First-principles data

According to DFT-r2SCAN, Zn3InO4 (I-42m) has a magnetic moment per atom of 0.00 μ_B/atom. At the DFT-r2SCAN level, Ge3SiO8 (C2/m) shows a magnetic moment per atom of 0.00 μ_B/atom. At the DFT-PBEsol level, Rh2CaSi2 (I4/mmm) shows a magnetic moment per atom of 0.00 μ_B/atom. According to r²SCAN+rVV10, NF7C (Cm) has a magnetic moment per atom of 0.00 μ_B/atom. At the r²SCAN+rVV10 level, BiInCsSb3 (Pnma) shows a magnetic moment per atom of 0.00 μ_B/atom. According to DFT-r2SCAN, B4C3 (R-3m) has a magnetic moment per atom of 0.00 μ_B/atom. According to DFT-r2SCAN, Sn8Pd9Mg8 (F-43m) has a magnetic moment per atom of 0.00 μ_B/atom. At the r²SCAN+rVV10 level, Cd2Cs2Te3 (P212121) shows a magnetic moment per atom of 0.00 μ_B/atom. At the r²SCAN+rVV10 level, HF (Cmc21) shows a magnetic moment per atom of 0.00 μ_B/atom. According to r²SCAN+rVV10, Au3NbTe3Se (R3m) has a magnetic moment per atom of 0.00 μ_B/atom. According to DFT-r2SCAN, K7Pd6Se12BF4 (R3m) has a magnetic moment per atom of 0.00 μ_B/atom. According to r²SCAN+rVV10, IrLi2Si3 (P63/mmc) has a magnetic moment per atom of 0.00 μ_B/atom.